Computed values

| formula | symmetry | system | functional | remark | result |
|---|---|---|---|---|---|
| hydroxylated (-111) surface of monoclinic HfO2 with 2.3 terminal and 2.3 bridging OH groups per nm² | - | surface Hf atom (bonded to 6 O, and to O of the adsorbate; 1.9 Å below the adsorbate-free surface's top heavy atom; one of 2 alike) beside intact adsorbed 2,2,6,6-tetramethyl-3,5-heptanedione (enol), adsorbate coverage of 0.57 per nm² | r²SCAN on r²SCAN+rVV10 geometries | at best metastable, as a reacted form is lower | Bader charge of Hf (ground state) 2.64 e; Bader charge of Hf (with the core hole, counting its charge) 2.78 e; range of the initial-state Hf 4f7/2 shifts over the like atoms (highest less lowest) 0.11 eV |
| α-quartz SiO2(10-10) with 7.6 vicinal OH/nm² | - | Hf atom (bonded to 4 Cl, and to O of the surface) of intact adsorbed HfCl4, adsorbate coverage of 0.76 per nm² | r²SCAN on r²SCAN+rVV10 geometries | - | Bader charge of Hf (ground state) 2.40 e; Bader charge of Hf (with the core hole, counting its charge) 2.41 e; adsorbate's gain of Bader electrons with the core hole (which overstates the charge transfer) 0.12 |
| IrAl | Pm-3m | Hf migration by the vacancy mechanism, starting from Hf on Ir's site and a vacancy of Ir, whose lowest pair has Hf moved to Al's site | r²SCAN | - | Bader charge of Hf (in the lowest state) 1.73 e; magnetic moment of Hf (in the lowest state) 0 μB; relaxation volume (in the lowest state) 5.1 Å³; shortest Hf-Ir distance (in the lowest state) 2.61 Å; shortest Hf-Al distance (in the lowest state) 2.76 Å |
| m-HfO2(001) between two TaN(001) contacts | - | Hf atom (bonded to 5 O at 1.99 to 2.25 Å and 1 Cl at 2.52 Å; bonded to the added Cl; 3.5 Å into the monoclinic HfO2(001) from the electrode's outer plane) at Cl on O's site (2.2 Å into the monoclinic HfO2(001) from the electrode's outer plane) in a stack | r²SCAN | one small model of the interface; the stack has a lower, rebuilt form | Bader charge of Hf (ground state) 2.62 e; gain of electrons on the atom with a core hole (in the bands within about 1 eV of the Fermi level) 0.73 |
| interstitial Hf in amorphous W4N | - | initially placed in the largest voids and relaxed, averaged over sites | r²SCAN | a learned potential made the glass | Bader charge of Hf (at rest) 1.55 e; Bader volume of Hf (at rest) 12.4 Å³; magnetic moment of Hf (at rest) 0 μB; distance from Hf to its nearest atom (at rest) 2.15 Å |
| Cu(100) (clean surface) | - | Hf atom (bonded to 3 N and 5 C) of intact adsorbed HfCp(NMe2)3, adsorbate coverage of 0.99 per nm² | r²SCAN on r²SCAN+rVV10 geometries | - | Bader charge of Hf (ground state) 2.23 e; Bader charge of Hf (with the core hole, counting its charge) 1.97 e; adsorbate's gain of Bader electrons with the core hole (which overstates the charge transfer) 0.97 |